Simulation summary

face-centered cubic nickel, Nb(Ni), 1 in 27 by MACE-MPA-0 (machine-learned potential) → energy of substitution -0.8 eV
AgCuAu2Sn2 (space group C2/m), Pd(Ag), 1 in 6 by r²SCAN → energy of substitution -0.8 eV
Ni2Mn3O8 (space group C2/m), Sb(Ni), 1 in 8 by HSE06 (remark: doubtful: the run may have ended in a false, metastable or unconverged electronic or spin state) → energy of substitution 2.1 eV
double perovskite Ba2FeWO6 (space group Fm-3m), Au(Fe), 1 in 4 by r2SCAN+rVV10 (remark: doubtful: the run may have ended in a false, metastable or unconverged electronic or spin state) → energy of substitution 4.8 eV
cubic gallium phosphide, Mo(Ga), 1 in 16 by r2SCAN+D3(BJ) → energy of substitution 2.4 eV
YPd6Ga4 (space group P-6m2), Hg(Ga) (9-fold site), 1 in 12 by HSE06 (remark: doubtful: it includes the strain energy of another functional's geometry) → energy of substitution 2.0 eV
WVS4 (space group P-3m1), Cr(V), 1 in 6 by PBEsol (remark: doubtful: it includes the strain energy of another functional's geometry) → energy of substitution 0.9 eV
La5Rh2Ge (space group Fmmm), As substituting for Ge, 1 in 4 by MACE-MPA-0 (machine-learned potential) → energy of substitution -1.0 eV
Ca2Cr2O5 (space group Cm), Co(Cr) (4-fold site), 1 in 8 by r²SCAN (remark: not the ground state) → energy of substitution 1.4 eV
Al3P2Sb (space group P3m1), Si(P) (site 1 of 2), 1 in 18 by PET-MAD-S 1.6 (machine-learned potential) → energy of substitution 1.9 eV
Y4PtGa12 (space group Im-3m), Sn(Ga) (12-fold site), 1 in 24 by HSE06 (remark: doubtful: it includes the strain energy of another functional's geometry) → energy of substitution 0.7 eV
VPt3S8 (space group P-3m1), Bi substituting for Pt (site 1 of 2), 1 in 9 by LDA (remark: doubtful: it includes the strain energy of another functional's geometry) → energy of substitution 1.6 eV
LiVSe2 (space group R3m), Sn(V), 1 in 7 by r²SCAN (remark: doubtful: the cells may be in different spin or electronic states, so their differences needn't come from the stated change) → energy of substitution 1.2 eV
triiron aluminide (Fe3Al) (space group Fm-3m), Ca(Fe) (next to 4 Al and 4 Fe), 1 in 24 by r²SCAN (remark: doubtful) → energy of substitution 2.7 eV
AlBAs2 (space group P-4m2), Se(As) (next to 2 Al and 2 B), 1 in 16 by PBEsol+D3(BJ) (remark: doubtful: it includes the strain energy of another functional's geometry) → energy of substitution 0.4 eV
Al2TeSe4 (space group I4/m), P substituting for Se, 1 in 16 by PET-OMat-S+D3(BJ) (machine-learned potential) → energy of substitution 1.3 eV